Computed values

La2Rh3PtSi4 (space group P-4m2) was studied in DFT (r2SCAN), where its incompressibility equals 153 GPa.
RhCa₇N₆ (space group Ibam) was studied in DFT (r2SCAN), where its incompressibility equals 89 GPa.
PtK₂Cl₄ (space group P4/mmm) was studied in r²SCAN+rVV10, where its incompressibility equals 18 GPa.
FeAgS₂ (space group I4̄2d) was studied in DFT (r2SCAN), where its incompressibility equals 66 GPa.
BaGdAuSe3 (space group Cmcm) was studied in r²SCAN+rVV10, where its incompressibility equals 52 GPa.
GdCu2Si2 (space group I4/mmm) was studied in DFT (r2SCAN), where its incompressibility equals 123 GPa.
Within DFT (r2SCAN), GaIrCoSc (space group F4̄3m) is found to have an incompressibility of 157 GPa.
Within r²SCAN+rVV10, Rb₃PS₄ (space group Pnma) is found to have an incompressibility of 21 GPa.
Al₃AuTi₂ (space group R3̄m) was studied in DFT (r2SCAN), where its incompressibility equals 128 GPa.
Within DFT (r2SCAN), KPd2O3 (space group R-3m) is found to have an incompressibility of 70 GPa.
K₂ZrB₂O₆ (space group R3̄m) was studied in DFT (r2SCAN), where its incompressibility equals 78 GPa.
Within DFT (r2SCAN), NiRh9Ir2 (space group P4/mmm) is found to have an incompressibility of 287 GPa.
Within DFT (r2SCAN), RuTlKF₆ (space group I4̄m2) is found to have an incompressibility of 22 GPa.
InAuSc₂ (space group P4/mmm) was studied in DFT (r2SCAN), where its incompressibility equals 89 GPa.
C₁₅H₁₀ClNO₂ (space group P1̄) was studied in r²SCAN+rVV10, where its incompressibility equals 14 GPa.
Within DFT (r2SCAN), Ag₄MgCa₅ (space group P4/mmm) is found to have an incompressibility of 36 GPa.
Within DFT (r2SCAN), Rb₂CO₃ (space group P2₁/c) is found to have an incompressibility of 23 GPa.
Within DFT (r2SCAN), SmEr3S6 (space group P21/m) is found to have an incompressibility of 80 GPa.
SnCa₄S₅ (space group I4) was studied in DFT (r2SCAN), where its incompressibility equals 58 GPa.
Within r²SCAN+U, RbVH₂P₂O₆ (space group Cmc2₁) is found to have an incompressibility of 51 GPa.
Within DFT (r2SCAN), IrCd₂Na₃O₆ (space group C2/m) is found to have an incompressibility of 93 GPa.
InMg₂BaGe (space group I4mm) was studied in DFT (r2SCAN), where its incompressibility equals 43 GPa.
Within DFT (r2SCAN), GaIrNiSc (space group I4̄m2) is found to have an incompressibility of 174 GPa.
Within r²SCAN+rVV10, CaRbBr₂Cl (space group P4/mbm) is found to have an incompressibility of 25 GPa.